Computed values

We ran r2SCAN+rVV10 on the reaction Si-O + HF → Si-F + H-O of one molecule with one Si-O bond in phosphosilicate glass with one P to eight Si (modelled as Si32P4O74) (at one 1.61 Å bond picked as typical, with the attacked Si bonded to 4 O, and the leaving O to 2 Si at an angle of 162° to the bond) (remark: this method missed its lab check on reaction energies; the glass is a bond-switching model) and found that its E(product) − E(empty glass) − E(free molecule) is -0.29 eV.
We ran RPBE//rev-vdW-DF2 on CH$_3$CH(CH$_2$)OH* dissociation to CH$_3$C(CH$_2$)OH* + H* at the (110) surface of molybdenum (remark: not checked against measurements) and found that its reaction energy relative to isolated adsorbed species, without coadsorbate interactions is -0.43 eV.
When the reaction AlMe2* → AlMe* + Me* (further dissociation; following AlMe3 → AlMe2* + Me*; the grafted Al is bonded to three Rh of the surface) on clean (111) surface of Rh (surface supercell of 0.99 nm²) is calculated with RPBE//r2SCAN+rVV10 (remark: not checked against measurements; its electronic state is in doubt; r2SCAN+rVV10's magnetism here may be an artefact), the net energy change on reaction, ΔE is 0.06 eV and the reaction energy into the product at the optimal site identified is -0.13 eV.
We ran RPBE//rev-vdW-DF2 on CH$_2$C(N)CH$_2$O* dissociation to CH$_2$C(N)CHO* + H* at the (111) surface of copper (remark: not checked against measurements) and found that its reaction energy relative to isolated adsorbed species, without coadsorbate interactions is -0.32 eV.
We ran optB88-vdW//rev-vdW-DF2 on Mo(NH$_2$)(HF)F$_5$_ads → Mo(NH$_2$)F$_5$_ads + HF_ads on Mo$_2$N(001) (β phase, Mo/N surface termination) (remark: this method puts whole depositions too far uphill) and found that its reaction energy relative to isolated adsorbed species, without coadsorbate interactions is -0.13 eV.
We ran RPBE//rev-vdW-DF2 on CNH$_2$* dissociation to CNH* + H* at the (111) surface of iridium (remark: not checked against measurements) and found that its reaction energy relative to isolated adsorbed species, without coadsorbate interactions is 0.36 eV.
When the reaction Al (adatom) + Ge (top layer) → Al (top layer) + Ge (adatom) (an adatom's exchange into the top layer) on clean Ge(001)-2×1 (2.56 nm² cell) is calculated with r2SCAN+rVV10 (remark: not checked against measurements), the net energy change on reaction, ΔE is 0.07 eV and the reaction energy into the product at the optimal site identified is -0.05 eV.
When CNH dissociation into NH and atomic C on the Al-terminated (001) surface of θ-CuAl$_2$ is calculated with optB88-vdW//rev-vdW-DF2 (remark: not checked against measurements), the reaction energy relative to isolated adsorbed species, without coadsorbate interactions is -1.38 eV.
When the reaction C4H7O2* + H* → nPrCOOH at a full inhibitor layer of butanoic acid (bound by nPrCOOH + OH* → C4H7O2* + H2O; 3.4 per nm²) on amorphous SiO$_2$ surface with an OH density of 4.1 nm⁻² (supercell area of 1.45 nm²) is calculated with ωB97M-V//r2SCAN+rVV10 (remark: r2SCAN+rVV10 missed its lab check on layers' densities and losses; one patch of a glass that a learned potential made; the slab has a lower form), the overall reaction energy to the desorbed, non-interacting products is 1.64 eV.
We ran optB88-vdW//rev-vdW-DF2 on CCCH$_2$CH(O)O* dissociation to CCCH$_2$CHO* + O* at the (110) surface of tungsten (remark: not checked against measurements) and found that its reaction energy relative to isolated adsorbed species, without coadsorbate interactions is -0.77 eV.
We ran rev-vdW-DF2 on CH$_4$* dissociation to CH$_3$* + H* on the IrAl(110) surface exposing both Al and Ir (remark: not checked against measurements) and found that its reaction energy relative to isolated adsorbed species, without coadsorbate interactions is -0.08 eV.
We ran rev-vdW-DF2 on CH$_2$* + O* → CH* + OH* on Ru(10-15) (remark: not checked against measurements) and found that its reaction energy relative to isolated adsorbed species, without coadsorbate interactions is -0.20 eV.
We ran r2SCAN+rVV10 on the reaction SiH3* + H* → SiH2* + H2(g) (elimination from an adsorbed fragment; the group's H leaves with the other site's H) at two neighbouring atoms of a step's edge (Si-SiH3 and Si-H) on H-covered Si(001)-(2×1) with unrebonded SB step edges, apart from the reacting sites (surface supercell of 4.73 nm²) (remark: not checked against measurements) and found that its E$_{rxn}$ to the isolated products, best site sampled is 1.14 eV.
We ran optB88-vdW//r2SCAN+rVV10 on the reaction Ru(tmm)(CO)2* + H2 → Ru(tmm)(CO)2(H2) (which leaves the surface) on amorphous Si3N4 with 4.3 NH2 and 4.3 NH per nm², carrying the product of Ru(tmm)(CO)3 → Ru(tmm)(CO)2* + CO (supercell area of 1.16 nm²) (remark: not checked against measurements; its edge-sharing tetrahedra may be unusually reactive; one patch of a glass that a learned potential made; the slab has a lower form) and found that its ΔE$_r$ for forming the adsorbed products from the non-interacting reactants is 0.18 eV, its reaction energy between isolated reactants and isolated products is 1.00 eV and its by-product desorption energy is 0.81 eV.
We ran r2SCAN+rVV10//rev-vdW-DF2 on the reaction cyclo[C(CH2CH3)(SiCl2)CHCHCHCH]* → (EtCp)* + SiCl2* on Si-terminated CoSi2(111) (remark: not checked against measurements) and found that its reaction energy relative to isolated adsorbed species, without coadsorbate interactions is -0.22 eV.
When the dissociation of Al(N(CH$_3$)$_2$)3Cl* into Al(N(CH$_3$)$_2$)2Cl* and N(CH$_3$)$_2$* on Al-terminated RuAl(100) is calculated with r2SCAN+rVV10//rev-vdW-DF2 (remark: this method puts whole depositions too far uphill), the reaction energy relative to isolated adsorbed species, without coadsorbate interactions is -0.02 eV.
When loss of one N atom from adsorbed CCN to the surface, forming C2* and N*, on Si-terminated NbSi$_2$(10-12) is calculated with rev-vdW-DF2 (remark: not checked against measurements; the surface itself rearranges), the reaction energy relative to isolated adsorbed species, without coadsorbate interactions is -0.11 eV.
When the bond scission of adsorbed Ni(CH$_2$CHCH$_2$)(CH$_2$CHCH) that gives Ni(CH$_2$CHCH$_2$)* and CH$_2$CHCH* on the Si-terminated (111) surface of NiSi$_2$ is calculated with optB88-vdW//rev-vdW-DF2 (remark: this method puts whole depositions too far uphill), the reaction energy relative to isolated adsorbed species, without coadsorbate interactions is -0.45 eV.
We ran r2SCAN+rVV10//rev-vdW-DF2 on Ni(CH$_3$C(O)CHC(CH$_2$)O)(acac)* → Ni(acac)* + CH$_3$C(O)CHC(CH$_2$)O* on the Ni/Si-terminated NiSi(111) surface (acac: acetylacetonate) (remark: this method puts whole depositions too far uphill; close to its periodic image, so may depend on the cell's size) and found that its reaction energy relative to isolated adsorbed species, without coadsorbate interactions is -1.11 eV.
When the surface reaction SiBrI_ads → SiBr_ads + I_ads on C54-type TiSi$_2$(131) terminated by both Si and Ti atoms (axis convention a < b < c) is calculated with optB88-vdW//rev-vdW-DF2 (remark: not checked against measurements; a bond is so stretched that an adsorbate may be little more than its pieces), the reaction energy relative to isolated adsorbed species, without coadsorbate interactions is 0.26 eV.
We ran RPBE//rev-vdW-DF2 on the reaction W((CH3)3CN)* → W(CH3C(CH2)(CH3)N)* + H* on Si-terminated tetragonal WSi2(112) (remark: this method puts whole depositions too far uphill) and found that its reaction energy relative to isolated adsorbed species, without coadsorbate interactions is 0.26 eV.
When the reaction (Cp)* + O* → cyclo[CCHCHCHCH]* + OH* on Co(0001) is calculated with rev-vdW-DF2 (remark: not checked against measurements), the reaction energy relative to isolated adsorbed species, without coadsorbate interactions is 0.93 eV.
When the reaction SiH2CH3* → CH3* + SiH2* on Ni-terminated δ-Ni2Si(100) (axes b < a < c) is calculated with RPBE//rev-vdW-DF2 (remark: not checked against measurements), the reaction energy relative to isolated adsorbed species, without coadsorbate interactions is 0.91 eV.
When the reaction BH3(g) + H* → BH2* + H2(g) (exchange with a surface group; the two bonds swap partners) at a surface Si atom on H-terminated Si(001)-(2×1) with a subsurface C neighbour (one atom, just below the reaction site) (surface supercell of 2.36 nm²) is calculated with RPBE//r2SCAN+rVV10 (remark: not checked against measurements), the energy of the separated products relative to the separated reactants is 0.00 eV, the reaction energy ΔE, separated reactants → adsorbed products (before desorption) is 0.00 eV and the product desorption energy is 0.00 eV.